Simulation summary

PBE+D3(BJ) predicts that HgCdSeTe [R3m] ((0001) biaxial strain, ε = +3%) has an E_strain of 12.62 meV per atom and an average in-plane stress (σxx + σyy)/2 (tensile > 0) of 2.050 GPa. GGA-PBEsol gives dibarium silicide (Ba2Si) [Fm-3m] ((001) biaxial strain, ε = +0.75%) an E_strain of 0.585 meV per atom and an average in-plane stress (σxx + σyy)/2 (tensile > 0) of 0.391 GPa. GGA-PBEsol gives indium(III) nitride (InN) ((0001) biaxial strain, ε∥ = +3%, ε⊥ = 0) an E_strain of 24.97 meV per atom and an average in-plane stress (σxx + σyy)/2 (tensile > 0) of 8.476 GPa. GGA-PBEsol gives alumotantite (aluminium tantalate) ((010) biaxial strain, ε = -0.5%) an E_strain of 0.807 meV per atom and an average in-plane stress (σxx + σyy)/2 (tensile > 0) of -2.256 GPa. r²SCAN predicts that ZnMg3Te4 [Cmmm] (under uniaxial strain of -1.5% in the [001] direction) has an E_strain of 1.438 meV per atom and a σ (uniaxial, tension positive) of -1.194 GPa. WC gives HgCdS2 [R3m] (under uniaxial strain of +0.5% in the [11-20] direction) an E_strain of 0.102 meV per atom and a σ (uniaxial, tension positive) of 0.250 GPa. PET-OMat-S (machine-learned potential) predicts that Cd7ZnS4Te4 [R3m] (+3% uniaxial strain along [0001]) has an E_strain of 4.936 meV per atom and a σ (uniaxial, tension positive) of 1.796 GPa. GGA-PBEsol predicts that Cs2PNO6 [Pm] ((100) biaxial strain, ε = +2%) has an E_strain of 0.436 meV per atom and an average in-plane stress (σxx + σyy)/2 (tensile > 0) of 0.193 GPa.